DFT-HSE06 run on ZB InAs, Y incorporated on the In sublattice (Y_In), zero net charge finished: d(Y–As) for the 4 closest As atoms = 2.76 Å, spring constant along the Y–As axis for each of the 4 nearest As atoms = 5.9 eV/Å²
DFT-HSE06 run on cubic BAs in F-43m, Y on B's site, neutral, Y relaxed off the site, like an interstitial beside a vacancy (remark: from a small supercell, whose images affect the defect strongly) finished: interatomic distance from Y to each of its 3 nearest As among the neighbours of Y and of its original site = 2.48 Å, Y–As stretching force constant for the 3 nearest As atoms among the neighbors of Y and of its initial site = 15.0 eV/Å², interatomic distance from Y to each of its 3 nearest B among the neighbours of Y and of its original site = 2.67 Å, Y–B stretching force constant for the 3 nearest B atoms among the neighbors of Y and of its initial site = 2.6 eV/Å², distance r(Y–As) to the 4th nearest As (counting atoms neighbouring Y or its site before relaxation) = 2.94 Å, Y–As bond-stretching force constant (4th closest As atom among the neighbours of Y and of its original site) = 3.3 eV/Å²